Calculated properties

At the PBEsol level, Rb2BaSrI6 (#146) shows a single-crystal elastic constant C33 of 13.14 GPa, a single-crystal elastic constant C44 of 4.77 GPa, a maximum zone-centre vibrational frequency of the computational cell of 120.1 cm⁻¹, an isotropic Poisson ratio (VRH) of 0.377, a longitudinal acoustic velocity (polycrystalline average) of 2.172 km/s and a speed of sound (shear waves, polycrystal) of 0.967 km/s.
At the GW (G0W0@HSE06) level, ordered Sc0.5In0.5N (#65) shows a calculated lowest direct band-gap energy E_dir of 2.593 eV.